{"formula": "trigonal ZrSnPtS6", "sg": "P3m1", "case": "tantalum substitutional on zirconium, substitution level 1/4", "xc": "r²SCAN+D3(BJ)-ATM", "remark": "doubtful", "total magnetization of the cell [Bohr magnetons]": 0.124, "maximum local spin moment [Bohr magnetons]": 0.039}
{"formula": "Ba2HFBr2", "sg": "P-4m2", "case": "Se substituting for Br, 1 in 8", "xc": "DFT (r2SCAN)", "total magnetization of the cell [Bohr magnetons]": 0.999, "maximum local spin moment [Bohr magnetons]": 0.447}
{"formula": "HCoOCl", "sg": "P63mc", "case": "Fe substituting for Co, 25% Fe", "xc": "PBEsol+U", "remark": "doubtful: the cell isn't fully relaxed", "total magnetization of the cell [Bohr magnetons]": 13, "maximum local spin moment [Bohr magnetons]": 3.875}
{"formula": "monoclinic CaMgAsO4F", "sg": "C2/c", "case": "tin substitutional on arsenic, substitution level 1/4", "xc": "TASK", "total magnetization of the cell [Bohr magnetons]": 0.995, "maximum local spin moment [Bohr magnetons]": 0.450}
{"formula": "monoclinic Ga8N3P3Sb2", "sg": "Cm", "case": "iron substitutional on gallium (site 3 of 8), 12.5% Fe-doped", "xc": "hybrid DFT (HSE06)", "total magnetization of the cell [Bohr magnetons]": 3.8, "maximum local spin moment [Bohr magnetons]": 3.474}
{"formula": "trigonal Cd3Se2Te", "sg": "P31m", "case": "antimony substitutional on cadmium (next to 4 Se), substitution level 1/18", "xc": "DFT (LDA)", "remark": "doubtful: the moment doesn't fit the electron count, so bands are partly filled on this k-mesh", "total magnetization of the cell [Bohr magnetons]": 0.750, "maximum local spin moment [Bohr magnetons]": 0.193}
{"formula": "orthorhombic In3GaTeSe3", "sg": "Pmn2_1", "case": "neutral antisite gallium on the selenium sublattice (site 3 of 3), 32-site supercell", "xc": "HSE06+D3(BJ)", "remark": "doubtful", "total magnetization of the cell [Bohr magnetons]": 1}
{"formula": "orthorhombic Na3NbS2Se2", "sg": "Fmm2", "case": "bismuth substitutional on selenium, substitution level 1/8", "xc": "DFT (r2SCAN)", "total magnetization of the cell [Bohr magnetons]": 0.999, "maximum local spin moment [Bohr magnetons]": 0.347}
{"formula": "rhombohedral ScFe2SnO6", "sg": "R3", "case": "neutral scandium self-interstitial, 40-site supercell", "xc": "HSE12", "total magnetization of the cell [Bohr magnetons]": 1}
{"formula": "LN-type ZnTiO3", "case": "magnesium substitutional on titanium, 12.5% Mg-doped", "xc": "TM", "total magnetization of the cell [Bohr magnetons]": 1.999, "maximum local spin moment [Bohr magnetons]": 0.142}
{"formula": "monoclinic HfS3", "sg": "P2_1/m", "case": "lutetium substitutional on hafnium, substitution level 1/8", "xc": "HSE06+D3(BJ)", "remark": "doubtful", "total magnetization of the cell [Bohr magnetons]": 0.493, "maximum local spin moment [Bohr magnetons]": 0.028}
{"formula": "orthorhombic LaYO3", "case": "strontium substitutional on yttrium, substitution level 1/8", "xc": "DFT (r2SCAN)", "total magnetization of the cell [Bohr magnetons]": 1, "maximum local spin moment [Bohr magnetons]": 0.098}
{"formula": "orthorhombic Ga2Al3As4Sb", "sg": "Imm2", "case": "neutral aluminum vacancy defect (site 3 of 3), 30-site supercell", "xc": "DFT (LDA)", "remark": "doubtful", "total magnetization of the cell [Bohr magnetons]": 0.000, "maximum local spin moment [Bohr magnetons]": 0.000}
{"formula": "tetragonal Ga3Al3P4As2", "sg": "P-4m2", "case": "mercury substitutional on gallium (next to 4 As), substitution level 1/12", "xc": "DFT (PBEsol)", "remark": "doubtful", "total magnetization of the cell [Bohr magnetons]": 0.322, "maximum local spin moment [Bohr magnetons]": 0.037}
{"formula": "Co7Al", "sg": "Fm-3m", "case": "neutral B interstitial, 32-atom cell", "xc": "DFT (PBEsol)", "remark": "doubtful", "total magnetization of the cell [Bohr magnetons]": 35.46}
{"formula": "Mg3Cd2Zn3S8", "sg": "Pm", "case": "Ga substituting for Mg (site 3 of 3), 1 in 6", "xc": "DFT (PBEsol)", "remark": "doubtful: the moment doesn't fit the electron count, so bands are partly filled on this k-mesh", "total magnetization of the cell [Bohr magnetons]": 0.556, "maximum local spin moment [Bohr magnetons]": 0.125}
{"formula": "monoclinic Ga3Al5P6As2", "sg": "Pm", "case": "neutral phosphorus vacancy defect (site 1 of 6), 32-site supercell", "xc": "DFT (r2SCAN)", "total magnetization of the cell [Bohr magnetons]": 0.996, "maximum local spin moment [Bohr magnetons]": 0.115}
{"formula": "M-YTaO4", "case": "lithium substitutional on tantalum, substitution level 1/8", "xc": "DFT (PBEsol)", "total magnetization of the cell [Bohr magnetons]": 4, "maximum local spin moment [Bohr magnetons]": 0.682}
{"formula": "MnNiS4", "case": "phosphorus substitutional on sulfur (next to 1 Mn and 2 Ni) in a sheet, substitution level 1/24", "xc": "DFT (r2SCAN)", "total magnetization of the cell [Bohr magnetons]": 18.9, "maximum local spin moment [Bohr magnetons]": 3.073}
{"formula": "rhombohedral Rb2CdSe2O6", "sg": "R-3m", "case": "arsenic substitutional on oxygen, substitution level 1/24", "xc": "r²SCAN+D4", "total magnetization of the cell [Bohr magnetons]": 1, "maximum local spin moment [Bohr magnetons]": 0.406}
{"formula": "orthorhombic ZnBiInS4", "sg": "Imma", "case": "neutral zinc vacancy defect, 28-site supercell", "xc": "DFT (LDA)", "remark": "doubtful", "total magnetization of the cell [Bohr magnetons]": 0.000}
{"formula": "CaGeO3 perovskite", "sg": "Pnma", "case": "potassium substitutional on calcium, 25% K-doped", "xc": "DFT (r2SCAN)", "remark": "doubtful: the moment doesn't fit the electron count, so bands are partly filled on this k-mesh", "total magnetization of the cell [Bohr magnetons]": 0.729, "maximum local spin moment [Bohr magnetons]": 0.112}
{"formula": "orthorhombic Cs2ZnS2", "sg": "Ibam", "case": "barium substitutional on cesium, substitution level 1/12", "xc": "DFT (r2SCAN)", "remark": "doubtful: the run may have ended in a false, metastable or unconverged electronic or spin state", "total magnetization of the cell [Bohr magnetons]": 0.221, "maximum local spin moment [Bohr magnetons]": 0.038}
{"formula": "Rb2NiAs2", "sg": "Cmcm", "case": "neutral Rb vacancy (16-fold site), 30-atom cell", "xc": "DFT (LDA)", "total magnetization of the cell [Bohr magnetons]": 1, "maximum local spin moment [Bohr magnetons]": 0.215}
{"formula": "ε-InSe", "case": "rhenium substitutional on selenium (site 1 of 2), substitution level 1/16", "xc": "r²SCAN+rVV10", "total magnetization of the cell [Bohr magnetons]": 3, "maximum local spin moment [Bohr magnetons]": 2.523}
{"formula": "hexagonal diamond Si", "sg": "P63/mmc", "case": "W substituting for Si, 1 in 36", "xc": "DFT (r2SCAN)", "total magnetization of the cell [Bohr magnetons]": 2, "maximum local spin moment [Bohr magnetons]": 1.303}
{"formula": "orthorhombic ScInAl2N4", "sg": "Pmm2", "case": "neutral indium vacancy defect, 32-site supercell", "xc": "GAM", "remark": "doubtful: the moment doesn't fit the electron count, so bands are partly filled on this k-mesh", "total magnetization of the cell [Bohr magnetons]": 1.852, "maximum local spin moment [Bohr magnetons]": 0.151}
{"formula": "monoclinic MnGeO3", "sg": "C2/c", "case": "bismuth substitutional on germanium, substitution level 1/8", "xc": "DFT (PBEsol)", "remark": "not the ground state", "total magnetization of the cell [Bohr magnetons]": 39, "maximum local spin moment [Bohr magnetons]": 4.228}
{"formula": "monoclinic TiAl2Cl8", "sg": "C2/c", "case": "niobium substitutional on titanium, substitution level 1/4", "xc": "optPBE-vdW", "total magnetization of the cell [Bohr magnetons]": 9.001, "maximum local spin moment [Bohr magnetons]": 2.096}
{"formula": "orthorhombic Pd5Au2Cu", "sg": "Pbam", "case": "nickel substitutional on palladium (site 3 of 3), substitution level 1/20", "xc": "hybrid DFT (HSE06)", "remark": "doubtful", "total magnetization of the cell [Bohr magnetons]": 0.046}
{"formula": "monoclinic TiCu3O4", "sg": "P2/m", "case": "neutral copper vacancy defect (site 1 of 3), 32-site supercell", "xc": "r²SCAN+D3(BJ)", "remark": "doubtful: the moment doesn't fit the electron count, so bands are partly filled on this k-mesh", "total magnetization of the cell [Bohr magnetons]": 4.44, "maximum local spin moment [Bohr magnetons]": 0.631}
{"formula": "monoclinic NiWO4", "sg": "P2/c", "case": "lead substitutional on nickel, substitution level 1/4", "xc": "r²SCAN+rVV10", "remark": "not the ground state", "total magnetization of the cell [Bohr magnetons]": 6, "maximum local spin moment [Bohr magnetons]": 1.700}